Calculated properties

Task: estimate the HSE06 result for an O atom (bonded to 2 Si at 1.60 to 1.75 Å with an angle of 116°; 2.3 Å from the defect's centre; 1.0 Å into the amorphous SiO2 from the interface) at interstitial H (charge -1; 0.6 Å into the amorphous SiO2 from the interface) in a stack of SiO2/Si(111) interface (remark: one small model of the interface).
Answer: net charge on O from ground-state IAO population analysis -0.95 e